Computed values

[r2SCAN] AlMnTi(211) surface (Imma): surface formation energy = 1.77 J/m²